| Formula | Symmetry | Method | Remark | Net magnetic moment [μB/atom] |
|---|---|---|---|---|
| LiPd2Tl | I4/mmm | r2SCAN meta-GGA | - | 0.00 |
| Ag3SbS4 | I-42m, #121 | r2SCAN+rVV10 | - | 0.00 |
| Ca(OH)2·5H2O | P1, #1 | r2SCAN meta-GGA | - | 0.00 |
| MoBrCl2 | R-3c, #167 | r2SCAN+U+rVV10 | - | 0.25 |
| scandium fluoride (ScF3) | Pm-3m, #221 | PBE0 | - | 0.00 |
| cesium vanadium telluride (CsV3Te3) | P-1, #2 | r2SCAN+rVV10 | - | 0.00 |
| sodium lutetium sulfide (NaLuS2) | R-3m, #166 | DFT (PBE) | - | 0.00 |
| NaCoF3 | Pnma | DFT (PBE) | - | 0.00 |
| GeNb2O7 | C2, #5 | r2SCAN meta-GGA | - | 0.00 |
| nickel phosphide (Ni4P) | P-42_1c, #114 | DFT (PBE) | - | 0.00 |
| YBi2Cu2O4Se2 | I4/mmm, #139 | r2SCAN+rVV10 | - | 0.00 |
| Sm-Au-In compound SmAu6In | Fm-3m, #225 | r2SCAN meta-GGA | 4f moments left out | 0.00 |
| manganese titanium bromide (MnTiBr5) | P-1, #2 | r2SCAN+U+rVV10 | - | 0.00 |
| barium silver oxide (BaAgO2) | Cmcm, #63 | r2SCAN meta-GGA | - | 0.00 |
| thulium copper oxide (TmCuO3) | P6_3/mmc, #194 | r2SCAN meta-GGA | 4f moments left out | 0.00 |
| cesium thorium selenide (CsTh2Se6) | Immm, #71 | r2SCAN+rVV10 | - | 0.00 |
| uranium neptunium osmium boride (UNpOsB6) | Pbam, #55 | r2SCAN meta-GGA | - | 0.00 |
| CrRh2VO6 | Pc | r2SCAN+U | - | 0.50 |
| rubidium thallium rhenium oxide (RbTlRe2O8) | I-4, #82 | r2SCAN+rVV10 | - | 0.00 |
| Al2SnO4 | Ama2 | r2SCAN+rVV10 | - | 0.00 |
| Ta2WOs | Fm-3m | r2SCAN meta-GGA | - | 0.00 |
| thallium gold sulfide (TlAu3S2) | P-3m1, #164 | HSEsol | - | 0.00 |
| Pd9In | P4/mmm | DFT (PBE) | - | 0.00 |
| cesium actinium selenide (Cs2AcSe2) | R-3m, #166 | r2SCAN meta-GGA | - | 0.00 |
| LaCrO4Cl | C2/m | r2SCAN meta-GGA | - | 0.00 |
| titanium rhenium silicide (Ti5ReSi4) | P4/m, #83 | r2SCAN meta-GGA | - | 0.00 |
| SrFe2O6 | P-31m | r2SCAN+U | - | 0.00 |
| rubidium vanadium molybdenum bromide (RbVMoBr6) | P3m1, #156 | r2SCAN+U+rVV10 | - | 0.00 |
| RbIn(SeO4)2 | R-3, #148 | HSE06 hybrid DFT | - | 0.00 |
| cesium cobalt iron oxide (CsCoFeO4) | C2, #5 | r2SCAN+U | - | 0.00 |
| magnesium aluminum germanide (MgAlGe) | P4/nmm, #129 | r2SCAN meta-GGA | - | 0.00 |
| LiSiBO4 | I-4 | r2SCAN+D4 | - | 0.00 |